Formula	Symmetry	Case	experimental value	Theory	Elastic Debye temperature [K]
hcp Cd	P6_3/mmc	-	Debye temperature 209 K (calorimetric, low-temperature limit)	PBEsol	132.0
TiTaMo2	P4mm	-	-	PBEsol	357.2
NiAs-type PtSn	P6_3/mmc	external pressure of 6 GPa	-	PBEsol	239.3
LiLa3	Pm-3m	-	-	PBE	135.2